First-principles data

## Ga4Ag2Zr3 (C2/m)
r²SCAN results
ε′(633 nm): 2.9
imaginary part of the dielectric constant at a wavelength of 633 nm: 19

## Al3AuPtNiZr3 (P-6)
r²SCAN results
ε′(633 nm): 1.6
imaginary part of the dielectric constant at a wavelength of 633 nm: 24

## PtSc2Se (Cmcm)
r²SCAN results
ε′(633 nm): 6.2
imaginary part of the dielectric constant at a wavelength of 633 nm: 9.4

## AlTi2HfC (P4/mmm)
r²SCAN results
ε′(633 nm): 16
imaginary part of the dielectric constant at a wavelength of 633 nm: 19

## Pd5Sc (P-62m)
r²SCAN results
ε′(633 nm): -6.5
imaginary part of the dielectric constant at a wavelength of 633 nm: 26

## Mn4CrNb (F-43m)
r²SCAN results
ε′(633 nm): 0.68
imaginary part of the dielectric constant at a wavelength of 633 nm: 26

## Pd5YLaGe2 (P4/mmm)
r²SCAN results
ε′(633 nm): -2.8
imaginary part of the dielectric constant at a wavelength of 633 nm: 27

## hafnium disilicide (HfSi2) (P6222)
r²SCAN results
ε′(633 nm): 8.5
imaginary part of the dielectric constant at a wavelength of 633 nm: 21

## V4Cr5Al (P4/mmm)
r²SCAN results
ε′(633 nm): 17
imaginary part of the dielectric constant at a wavelength of 633 nm: 20

## Sc4Bi2SbTe (P2/m)
r²SCAN+rVV10 results
ε′(633 nm): 9.6
imaginary part of the dielectric constant at a wavelength of 633 nm: 13

## AlFeTi2 (P4/mmm)
r²SCAN results
ε′(633 nm): 8.1
imaginary part of the dielectric constant at a wavelength of 633 nm: 23

## CuRuY2 (Fm-3m)
r²SCAN results
ε′(633 nm): -3.6
imaginary part of the dielectric constant at a wavelength of 633 nm: 16

## SrTaTeO6 (P-31c)
r²SCAN results
ε′(633 nm): 5.6
imaginary part of the dielectric constant at a wavelength of 633 nm: 0.03

## C14H16AuS6 (P-1)
r²SCAN+rVV10 results
ε′(633 nm): 4.2
imaginary part of the dielectric constant at a wavelength of 633 nm: 0.15

## Pt2La3Ge4 (C2/m)
r²SCAN results
ε′(633 nm): 0.96
imaginary part of the dielectric constant at a wavelength of 633 nm: 17

## Sn2AgSr2 (C2/m)
r²SCAN results
ε′(633 nm): 7.6
imaginary part of the dielectric constant at a wavelength of 633 nm: 18